Calculated properties

r2SCAN, harmonic gives Ba4HgAl6O14 (I-42m) (element: Hg) a r2SCAN wavenumber of the lowest Γ-point optical phonon (negative when imaginary) of 35 1/cm, a highest Γ-point phonon frequency without LO-TO splitting (r2SCAN) of 933 1/cm, a lowest r2SCAN vibrational frequency among modes that double the unit cell (negative for an imaginary mode) of -21 1/cm, a r2SCAN imaginary soft-mode frequency (most negative value, 0 if none) of -21 1/cm and a maximum phonon energy ħω_max (r²SCAN) of 944 1/cm.